formula; space group; functional; remark; mean discharge potential against lithium with a lower cut-off of 0.05 V from the random-phase approximation (RPA) [V]
monoclinic Ti3Cu4O8; P2/m, No. 10; the RPA on a reaction (on r2SCAN's orbitals, with some energies from r2SCAN); from its rivals; 1.11